MACE-MPA-0 (machine-learned potential) run on SrPbMo2O8 [I-4] finished: mean atomic volume = 15.6 Å^3/atom
PBEsol run on Co4AlB [I422], parallel spin alignment finished: mean atomic volume = 9.9 Å^3/atom